Computed values

compound; symmetry; system; functional; result
hexagonal NbSi2; -; scandium substitutional on niobium, doped with 11.1% scandium; PBEsol; density of states within about 0.4 eV of the Fermi level 0.297 states/eV per atom
LiRaAgAs2; I-4m2, tetragonal; -; SOGGA11; density of states within about 0.4 eV of the Fermi level 0.241 states/eV per atom
K2CuPbN6O12; Fmmm; neutral Cu interstitial, 44-atom cell; LDA; "density of states within about 0.4 eV of the Fermi level 0.165 states/eV per atom; net spin moment of the cell 0.000 μB; largest spin moment on one atom 0.000 μB"
Co2Pt; P-3m1, trigonal; copper substitutional on platinum, doped with 25% copper; LDA; "density of states within about 0.4 eV of the Fermi level 1.032 states/eV per atom; spin polarisation near the Fermi level -50.49 %; net spin moment of the cell 13.82 μB; largest spin moment on one atom 1.702 μB"
ordered In0.75Al0.25As0.25Sb0.75; P3m1, trigonal; sulfur substitutional on arsenic, 1 out of 4; rev-vdW-DF2; density of states within about 0.4 eV of the Fermi level 0.113 states/eV per atom
YAgIn5; P4/mmm, tetragonal; aluminum substitutional on indium (12-fold site), doped with 10% aluminum; LDA (VWN); density of states within about 0.4 eV of the Fermi level 0.418 states/eV per atom
Nb6InS8; P3; neutral In-on-S antisite (site 4 of 4), 30-atom cell; OFR2; density of states within about 0.4 eV of the Fermi level 0.379 states/eV per atom
CaRuFeSi2; I-4m2, tetragonal; -; AM05; density of states within about 0.4 eV of the Fermi level 0.758 states/eV per atom
Pt2Pd5; C2/m, monoclinic; -; r2SCAN; density of states within about 0.4 eV of the Fermi level 1.603 states/eV per atom
YRu2CP; Cmcm, orthorhombic; -; r2SCAN+SOC; density of states within about 0.4 eV of the Fermi level 0.348 states/eV per atom
La2TiIr3Si4; C222, orthorhombic; indium substitutional on silicon (site 2 of 3), 1 out of 12; r2SCAN; density of states within about 0.4 eV of the Fermi level 0.618 states/eV per atom
Pt2Al3; P-3m1, trigonal; zinc substitutional on platinum, 1 out of 18; r2SCAN+SOC; density of states within about 0.4 eV of the Fermi level 0.160 states/eV per atom
Pd25Ge9; P-3; -; PBEsol; density of states within about 0.4 eV of the Fermi level 0.437 states/eV per atom
Mg2RuIn; P63/mmc; Sn substituting for In, 1 in 8; r2SCAN+rVV10; density of states within about 0.4 eV of the Fermi level 0.520 states/eV per atom
ordered Cu2Te0.5Se2.5; Pmmn, orthorhombic; sulfur substitutional on selenium (next to 4 Cu), 1 out of 20; HSE06; density of states within about 0.4 eV of the Fermi level 0.464 states/eV per atom
Hf3Zn3N; Fd-3m; Pt substituting for Zn (6-fold site), 1 in 12; SG4; density of states within about 0.4 eV of the Fermi level 0.563 states/eV per atom